AgBaAsTe3 (space group P21/m), (110) slab, 3.9 Å film / GGA-PBEsol / ionization potential: 4.72 eV
Pb4SnSe2Te3 (space group Imm2), (010) surface, 6.3 Å film / HSE / ionization potential: 4.51 eV
ReMoTaS6, neutral sulfur vacancy (next to 1 Re and 2 Ta) in a sheet, 27-atom cell / GGA-PBEsol / ionization potential: 5.59 eV
CoLuH3 (space group Cmcm), (100) slab, 3.5 Å film / r2SCAN+rVV10 / ionization potential: 2.81 eV
VTi2O6 (space group Pnnm), (100) slab, 9.3 Å film / HSE12s (remark: doubtful: this k-mesh is coarse for a metal) / ionization potential: 6.94 eV
ordered Sn0.5Ge0.5Bi2Te4, antimony on the bismuth site (site 1 of 2) in a sheet, 12.5% Sb / r2SCAN+SOC / ionization potential: 4.97 eV
Te2Se (space group P63mc), sheet, 2 layers / PBEsol+D3(BJ)+SOC (remark: doubtful) / ionization potential: 5.65 eV
KCs2I3 (space group P-3m1), (10-10) slab, 13.6 Å film / GGA-PBEsol / ionization potential: 5.34 eV
ordered GaTe0.5S0.5 (space group C2/m), free-standing 2D crystal, 2 layers / DFT-LDA / ionization potential: 5.33 eV
Ag3PSe4 (space group Pmn21), (100) slab, 15.7 Å film / r²SCAN / ionization potential: 5.51 eV
Gd2O3, (0001) slab, about 12 Å thick, with Se for the outermost O / LAK / ionization potential: 6.68 eV
HfPt4S4Se6 (space group C2/m), sheet, 1 layer / N12 / ionization potential: 5.48 eV
ScAgP2Se6 (space group P-31c), sheet, 4 layers / HSE06+D3 (remark: doubtful: the cell may not be fully relaxed) / ionization potential: 6.36 eV
Be2HgZnS4 (space group Cm), (010) surface, 5.5 Å film / r²SCAN / ionization potential: 6.24 eV
YSeO3F (space group P21/c), (001) slab, 10.6 Å film / DFT-LDA / ionization potential: 7.59 eV
Cu2TlCsCl4 (space group I222), (010) slab, 4.0 Å film / HISS / ionization potential: 7.20 eV
CrGdO3 (space group Pnma), (100) slab, 11.0 Å film / HISS (remark: not the ground state) / ionization potential: 6.73 eV
In4GaAs2Sb3 (space group Imm2), (010) surface, 8.9 Å film / DFT-LDA / ionization potential: 4.66 eV
SrGe2I6 (space group C2/m), free-standing 2D crystal, 2 layers / DFT-LDA / ionization potential: 6.32 eV
ordered Cd0.8Hg0.2S0.8Se0.2 (space group R3m), (11-20) slab, 8.3 Å film / HSE / ionization potential: 6.39 eV
SnGe2Si2 (space group C2/m), (110) surface, 8.0 Å film, hydrogen-capped / N12 / ionization potential: 4.59 eV
Zn2Ba2O2SeTe (space group P3m1), (11-20) slab, 4.2 Å film / r²SCAN / ionization potential: 4.49 eV
Al2BAs3, (010) slab, about 11 Å thick (on the ordered crystal's own axes), with P for the outermost As / HSE12s / ionization potential: 5.12 eV
YFBr2, tellurium on the bromine site in a sheet, 1 in 18 / GAM / ionization potential: 6.33 eV
alpha-cristobalite BeF2 (space group P41212), (001) slab, 9.9 Å film / HSE12 / ionization potential: 11.52 eV
cubic K2GeF6, (110) slab, 11.6 Å film / GGA-PBEsol / ionization potential: 8.62 eV
BiSF (space group P3m1), free-standing 2D crystal, 1 layer / DFT-LDA (remark: doubtful) / ionization potential: 7.21 eV
HfSe2 (space group R-3m), free-standing 2D crystal, 1 layer / DFT-LDA / ionization potential: 5.58 eV
GaInYN3, (100) slab, about 11 Å thick (on the ordered crystal's own axes), with P for the outermost N / mBEEF / ionization potential: 5.89 eV
Pb3SeTe2 (space group C2/c), (010) surface, 20.2 Å film / GGA-PBEsol / ionization potential: 4.64 eV
MgHg2Te3 (space group Cc), (010) surface, 13.7 Å film / HISS / ionization potential: 5.78 eV
Tl2CaI4 (space group C2/m), (100) slab, 13.0 Å film / GGA-PBEsol (remark: doubtful: the cells may differ in a second way, such as a distortion that only some of them made, so their differences needn't come from the stated change) / ionization potential: 5.88 eV